crystal & symmetry & method & result \\
\hline
In7Sn5 & Pmm2, No. 25 & r2SCAN meta-GGA & nearest-neighbour spacing d(In–In) 3.19 angstrom; nearest-neighbour spacing d(Sn–Sn) 3.19 angstrom \\
C2SeTeY4 & P-6m2, No. 187 & r2SCAN meta-GGA & minimum yttrium–carbon bond distance d_min 2.56 angstrom; minimum yttrium–selenium bond distance d_min 2.95 angstrom; minimum yttrium–tellurium bond distance d_min 3.11 angstrom \\
Al3PdSr2 & P63/mmc, No. 194 & r2SCAN meta-GGA & nearest-neighbour spacing d(Al–Al) 2.74 angstrom; minimum palladium–aluminum bond distance d_min 2.75 angstrom; minimum strontium–aluminum bond distance d_min 3.30 angstrom \\
BrGaHg3 & C2, No. 5 & r2SCAN+rVV10 & minimum gallium–bromine bond distance d_min 2.56 angstrom; minimum mercury–gallium bond distance d_min 2.62 angstrom \\
FeLaRu & Imma, No. 74 & r2SCAN meta-GGA & nearest-neighbour spacing d(Fe–Fe) 2.58 angstrom; minimum iron–ruthenium bond distance d_min 2.69 angstrom; minimum lanthanum–ruthenium bond distance d_min 3.10 angstrom \\
Fe4VW & P-3m1, No. 164 & r2SCAN meta-GGA & nearest-neighbour spacing d(Fe–Fe) 2.35 angstrom; minimum tungsten–iron bond distance d_min 2.72 angstrom; minimum vanadium–iron bond distance d_min 2.75 angstrom \\
CeCl8CsPb2 & P2/m, No. 10 & r2SCAN+U & minimum cerium–chlorine bond distance d_min 2.76 angstrom; minimum lead–chlorine bond distance d_min 2.84 angstrom; minimum cesium–chlorine bond distance d_min 3.34 angstrom \\
InPd9Zr2 & P4/mmm, No. 123 & r2SCAN meta-GGA & minimum zirconium–palladium bond distance d_min 2.78 angstrom; nearest-neighbour spacing d(Pd–Pd) 2.81 angstrom; minimum palladium–indium bond distance d_min 2.83 angstrom \\
AlCr2O6Sc & R3, No. 146 & r2SCAN+U & minimum aluminum–oxygen bond distance d_min 1.89 angstrom; minimum chromium–oxygen bond distance d_min 1.97 angstrom; minimum scandium–oxygen bond distance d_min 2.02 angstrom \\
Fe4Ga9La11 & Cmmm, No. 65 & r2SCAN meta-GGA & minimum iron–gallium bond distance d_min 2.74 angstrom; minimum lanthanum–iron bond distance d_min 2.85 angstrom; minimum lanthanum–gallium bond distance d_min 3.20 angstrom \\
HfRu2Si & Cmcm, No. 63 & r2SCAN meta-GGA & minimum ruthenium–silicon bond distance d_min 2.43 angstrom; minimum hafnium–silicon bond distance d_min 2.80 angstrom \\
La3PuO8 & Cmcm & r2SCAN+U & minimum plutonium–oxygen bond distance d_min 1.96 angstrom; minimum lanthanum–oxygen bond distance d_min 2.35 angstrom \\
C20H16MnN6O10 & P-1 & r2SCAN+rVV10 & minimum manganese–oxygen bond distance d_min 2.12 angstrom \\
tetragonal BMn2 & I4/mcm, No. 140 & r2SCAN meta-GGA & nearest-neighbour spacing d(B–B) 2.11 angstrom; minimum manganese–boron bond distance d_min 2.18 angstrom \\
Br6GeLi2Mg & R3, No. 146 & r2SCAN+rVV10 & minimum magnesium–bromine bond distance d_min 2.64 angstrom; minimum lithium–bromine bond distance d_min 2.65 angstrom; minimum germanium–bromine bond distance d_min 2.75 angstrom \\
As2ScZr & R-3m, No. 166 & r2SCAN meta-GGA & minimum scandium–arsenic bond distance d_min 2.72 angstrom; minimum zirconium–arsenic bond distance d_min 2.74 angstrom \\
La6FeSn2 & Fm-3m & r2SCAN meta-GGA & minimum lanthanum–iron bond distance d_min 2.60 angstrom; minimum lanthanum–tin bond distance d_min 3.66 angstrom \\
AlCaY2 & P4/mmm, No. 123 & r2SCAN meta-GGA & minimum yttrium–aluminum bond distance d_min 3.12 angstrom; nearest-neighbour spacing d(Ca–Ca) 3.54 angstrom \\
Ba3Ga2(HPO3)6 & R-3 & r2SCAN meta-GGA & minimum hydrogen–phosphorus bond distance d_min 1.40 angstrom; minimum phosphorus–oxygen bond distance d_min 1.51 angstrom; minimum gallium–oxygen bond distance d_min 1.93 angstrom; minimum barium–oxygen bond distance d_min 2.74 angstrom \\
Y6SnTe2Se3 & C2/m & r2SCAN+rVV10 & minimum yttrium–selenium bond distance d_min 2.86 angstrom; minimum yttrium–tin bond distance d_min 3.00 angstrom; minimum yttrium–tellurium bond distance d_min 3.10 angstrom \\
AlAu6Cu2 & Fmmm, No. 69 & r2SCAN meta-GGA & minimum copper–gold bond distance d_min 2.65 angstrom; minimum gold–aluminum bond distance d_min 2.67 angstrom \\
AuInMgSc & F-43m, No. 216 & r2SCAN meta-GGA & minimum magnesium–gold bond distance d_min 2.96 angstrom; minimum magnesium–indium bond distance d_min 2.96 angstrom; minimum scandium–gold bond distance d_min 2.96 angstrom \\
CuNNi4 & C2/c, No. 15 & r2SCAN meta-GGA & minimum nickel–nitrogen bond distance d_min 1.84 angstrom; minimum nickel–copper bond distance d_min 2.51 angstrom \\
H2SeSi & Pnna, No. 52 & r2SCAN+rVV10 & minimum silicon–hydrogen bond distance d_min 1.48 angstrom; minimum silicon–selenium bond distance d_min 2.28 angstrom \\
Br4InLi & P-42c, No. 112 & r2SCAN+rVV10 & minimum lithium–bromine bond distance d_min 2.51 angstrom; minimum indium–bromine bond distance d_min 2.53 angstrom \\
CdN2OTi4 & P-6m2, No. 187 & r2SCAN meta-GGA & minimum titanium–nitrogen bond distance d_min 2.05 angstrom; minimum titanium–oxygen bond distance d_min 2.23 angstrom; minimum cadmium–titanium bond distance d_min 3.00 angstrom \\
Pt3ScO6 & Cmmm & r2SCAN meta-GGA & minimum platinum–oxygen bond distance d_min 1.98 angstrom; minimum scandium–oxygen bond distance d_min 2.21 angstrom \\
CaCePt4 & F-43m, No. 216 & r2SCAN meta-GGA & nearest-neighbour spacing d(Pt–Pt) 2.72 angstrom; minimum calcium–platinum bond distance d_min 3.20 angstrom; minimum cerium–platinum bond distance d_min 3.20 angstrom \\
GaIn3Pt12 & P4/mmm, No. 123 & r2SCAN meta-GGA & minimum platinum–gallium bond distance d_min 2.74 angstrom; nearest-neighbour spacing d(Pt–Pt) 2.74 angstrom; minimum platinum–indium bond distance d_min 2.82 angstrom \\
C12H22IPSi & P21, No. 4 & r2SCAN+rVV10 & minimum carbon–hydrogen bond distance d_min 1.08 angstrom; nearest-neighbour spacing d(C–C) 1.38 angstrom; minimum carbon–phosphorus bond distance d_min 1.78 angstrom; minimum silicon–carbon bond distance d_min 1.87 angstrom; minimum hydrogen–iodine bond distance d_min 2.90 angstrom \\
Hf2In3Zn3 & Pmmm, No. 47 & r2SCAN meta-GGA & minimum zinc–indium bond distance d_min 2.89 angstrom; nearest-neighbour spacing d(Zn–Zn) 2.91 angstrom; minimum hafnium–zinc bond distance d_min 2.94 angstrom; nearest-neighbour spacing d(In–In) 2.98 angstrom \\
Pd4PtV5 & P4/mmm, No. 123 & r2SCAN meta-GGA & nearest-neighbour spacing d(Pd–Pd) 2.71 angstrom; nearest-neighbour spacing d(Pt–Pt) 2.71 angstrom; nearest-neighbour spacing d(V–V) 2.71 angstrom \\